Calculated properties

Compound; Method; Remark; Result; lab value
graphite–ML MoSi2N4 interface; r²SCAN+rVV10 with HSE06 band edges; this method failed a lab check: a barrier's change between two contacts, against spectra; "φ_Bn 0.953 eV; φ_Bp 1.42 eV"; -
Y3Si5 in contact with InGaAs2 (001); r²SCAN with HSE06 band edges; "this method failed a lab check: a barrier's change between two contacts on one III–V crystal; this method failed a lab check: a barrier's change between two nitrides or other such compounds on Si or Ge"; "φ_Bn -0.361 eV; φ_Bp 0.880 eV"; -
cubic Fe (110) deposited on cubic NaCl (100), lattice match 2; r²SCAN+rVV10 with HSE06 band edges; this method failed a lab check: a barrier's change between two metals on one substrate; "φ_Bn 2.26 eV; φ_Bp 4.43 eV"; -
Pnnm PtGe2(110) on F-43m TiPtGe(110); r²SCAN+rVV10 with HSE06 band edges; this method failed a lab check: a barrier's change between two metals on one substrate; "φ_Bn 1.00 eV; φ_Bp 0.503 eV"; -
interface between Rh (001) and Ti-terminated PbTiO3 (100); r²SCAN+rVV10 with HSE06 band edges; -; φ_Bn 1.18 eV; -
cubic ScRh3 (100) deposited on tetragonal ZrO2 (001); r²SCAN+rVV10 with HSE06 band edges; this method failed a lab check: a barrier's change between two metals on one substrate; "φ_Bn 0.819 eV; φ_Bp 4.87 eV"; -
tetragonal NbGa3 (112) deposited on hexagonal AlN (11-20); r²SCAN+rVV10 with HSE06 band edges; this method failed a lab check: a barrier's change between two metals on one substrate; "φ_Bn 2.72 eV; φ_Bp 2.92 eV"; -
Fd-3m HfMo2(100) on Fm-3m SrO(100); r²SCAN+rVV10 with HSE06 band edges; this method failed a lab check: a barrier's change between two metals on one substrate; "φ_Bn 0.437 eV; φ_Bp 4.34 eV"; -
cubic Pt (100) deposited on tetragonal BaTiO3 (100); r²SCAN+rVV10 with HSE06 band edges; this method failed a lab check: a barrier's change between two metals on one substrate; "φ_Bn 0.432 eV; φ_Bp 2.85 eV"; -
RuAl on Si(001); r²SCAN with HSE06 band edges; this method failed a lab check: a barrier's change between two nitrides or other such compounds on Si or Ge; "φ_Bn 0.649 eV; φ_Bp 0.470 eV"; -
Nb in contact with ZnS (001); r²SCAN with HSE06 band edges; "this method failed a lab check: a barrier's change between two contacts on one III–V crystal; this method failed a lab check: a barrier's change between two nitrides or other such compounds on Si or Ge"; "φ_Bn 1.16 eV; φ_Bp 2.20 eV"; -
hexagonal Sr (10-11) deposited on cubic NaCl (100); r²SCAN+rVV10 with HSE06 band edges; this method failed a lab check: a barrier's change between two metals on one substrate; "φ_Bn 0.662 eV; φ_Bp 6.02 eV"; -
cubic TiN (100) deposited on rhombohedral CaSnF6 (01-12); r²SCAN+rVV10 with HSE06 band edges; this method failed a lab check: a barrier's change between two metals on one substrate; "φ_Bn 0.701 eV; φ_Bp 7.27 eV"; -
hexagonal Sm (0001) deposited on cubic CaSe (100); r²SCAN+rVV10 with HSE06 band edges; "this method failed a lab check: a barrier's change between two metals on one substrate; 4f levels left out"; "φ_Bn 0.189 eV; φ_Bp 2.66 eV"; -
orthorhombic W2C (101) deposited on cubic HfPdSn (110); r²SCAN+rVV10 with HSE06 band edges; this method failed a lab check: a barrier's change between two metals on one substrate; "φ_Bn 0.261 eV; φ_Bp 0.320 eV"; -
cubic Au (110) deposited on cubic Y3Al5O12 (110); r²SCAN+rVV10 with HSE06 band edges; this method failed a lab check: a barrier's change between two metals on one substrate; "φ_Bn 3.33 eV; φ_Bp 2.91 eV"; -
tetragonal In (001) deposited on cubic CdTe (100); r²SCAN+rVV10 with HSE06 band edges; this method failed a lab check: a barrier's change between two metals on one substrate; "φ_Bn 0.525 eV; φ_Bp 0.766 eV"; "In on CdTe: Schottky barrier for electrons 0.69 eV (300 K, n-type; average where reported values spread)"
Re in contact with SiGe (110); r²SCAN with HSE06 band edges; -; "φ_Bn 0.596 eV; φ_Bp 0.438 eV"; -
C2/m Ta2Te3(20-1) on R-3m NaErS2(0001); r²SCAN+rVV10 with HSE06 band edges; "this method failed a lab check: a barrier's change between two metals on one substrate; 4f levels left out"; "φ_Bn 2.85 eV; φ_Bp 0.292 eV"; -
I4/mcm Zr2Si(101) on P63mc GaN(10-10); r²SCAN+rVV10 with HSE06 band edges; this method failed a lab check: a barrier's change between two metals on one substrate; "φ_Bn 0.950 eV; φ_Bp 2.25 eV"; -
Au (111)–ML GaTe interface; r²SCAN+rVV10 with HSE06 band edges; this method failed a lab check: a barrier's change between two contacts, against spectra; "φ_Bn 0.644 eV; φ_Bp 1.48 eV"; -
I41/amd YSi2(001) on Pnma SrHfO3(010); r²SCAN+rVV10 with HSE06 band edges; this method failed a lab check: a barrier's change between two metals on one substrate; "φ_Bn 2.15 eV; φ_Bp 3.59 eV"; -
tetragonal Ti5Se4 (100) deposited on tetragonal MgSb2O6 (101); r²SCAN+rVV10 with HSE06 band edges; this method failed a lab check: a barrier's change between two metals on one substrate; "φ_Bn 0.762 eV; φ_Bp 2.51 eV"; -
Ru (10-11)–ML GaTe interface; r²SCAN+rVV10 with HSE06 band edges; this method failed a lab check: a barrier's change between two contacts, against spectra; "φ_Bn 0.756 eV; φ_Bp 1.37 eV"; -
Fm-3m Cu(111) on P212121 GeF2(101); r²SCAN+rVV10 with HSE06 band edges; this method failed a lab check: a barrier's change between two metals on one substrate; "φ_Bn 2.02 eV; φ_Bp 3.12 eV"; -
Hf (10-10)–ML GaTe interface; r²SCAN+rVV10 with HSE06 band edges; "the sheet didn't stay whole; this method failed a lab check: a barrier's change between two contacts, against spectra"; "φ_Bn 1.14 eV; φ_Bp 0.984 eV"; -
hexagonal Zr (0001) deposited on orthorhombic Ca2SnO4 (010); r²SCAN+rVV10 with HSE06 band edges; this method failed a lab check: a barrier's change between two metals on one substrate; "φ_Bn 0.195 eV; φ_Bp 4.28 eV"; -
Fm-3m Pt(111) on Pmc21 AlGaN2(110) [wurtzite (10-10)], fit 2; r²SCAN+rVV10 with HSE06 band edges; this method failed a lab check: a barrier's change between two metals on one substrate; "φ_Bn 2.49 eV; φ_Bp 1.90 eV"; -
cubic NbIr3 (110) deposited on cubic BeTe (110); r²SCAN+rVV10 with HSE06 band edges; this method failed a lab check: a barrier's change between two metals on one substrate; "φ_Bn 0.837 eV; φ_Bp 1.55 eV"; -
tetragonal Mo3B2 (110) deposited on cubic SrCl2 (111); r²SCAN+rVV10 with HSE06 band edges; this method failed a lab check: a barrier's change between two metals on one substrate; "φ_Bn 2.40 eV; φ_Bp 4.25 eV"; -
interface between Ir (001) and Y2O3 (110); r²SCAN+rVV10 with HSE06 band edges; -; φ_Bn 2.57 eV; -
tetragonal TiAl (110) deposited on cubic SrTiO3 (100); r²SCAN+rVV10 with HSE06 band edges; this method failed a lab check: a barrier's change between two metals on one substrate; "φ_Bn 0.210 eV; φ_Bp 3.13 eV"; -